DFT results

CuCl(110), ligand transfer Cl* + HCOOH → HCOO* + HCl, which hands HCOO to a top Cu atom (originally bonded to 3 Cl), 1.60 nm² cell by r2SCAN+rVV10 (remark: the whole slab distorted, so it may not be the real surface) => Bader charge of the reacting Cl at the TS -0.43 e, Bader charge of the reacting H at the TS 0.42 e, Bader charge of the reacting O at the TS -1.25 e
MgCl2(10-14) surface, ligand transfer Cl* + Htfac → tfac* + HCl (tfac = trifluoroacetylacetonate), which hands tfac to a top Mg atom (originally bonded to 5 Cl), cell area 1.56 nm² by r2SCAN+rVV10 (remark: the saddle may be that of another motion) => Bader charge of the reacting Cl at the TS -0.33 e, Bader charge of the reacting H at the TS 0.34 e, Bader charge of the reacting O at the TS -1.32 e